First-principles data

DFT-PBE gives the (11-20) surface of CuPt-ordered GaAs0.5Sb0.5 (film 4.2 angstroms in thickness) an E_vac − E_VBM of 5.04 eV.

DFT-PBEsol gives the (10-10) surface of wurtzite AlN [P63mc] (13.5 Å film) an E_vac − E_VBM of 5.72 eV. When AlN (P63mc) is measured, the ionisation energy is 9.5 eV (air-exposed epitaxial film, unchanged after sputter and anneal, synchrotron ARUPS).

DFT-r2SCAN gives the (100) surface of ordered CdSe0.5S0.5 [Pmn21, No. 31] (film 4.3 angstroms in thickness) an E_vac − E_VBM of 6.11 eV.

PBE0@PBE gives an isolated sheet of BiSbSTe2 [C2/m, No. 12] (2L) an E_vac − E_VBM of 5.29 eV.

DFT-PBEsol gives the (001) surface of Sc2TaNbO8 (scandium tantalum niobium oxide) [Immm, No. 71] (film 10.3 angstroms in thickness) an E_vac − E_VBM of 7.06 eV.

HSE06@PBE gives an isolated sheet of WSeTe [P63mc, No. 186] (2L) (remark: doubtful) an E_vac − E_VBM of 4.20 eV.

revPBE predicts that the (100) surface of tetragonal hafnium(IV) oxide (film 3.6 angstroms in thickness) has an E_vac − E_VBM of 6.08 eV.

PBE+D3(BJ) gives a sheet of Re3Se4Cl [P-1] (1 layer) an E_vac − E_VBM of 6.30 eV.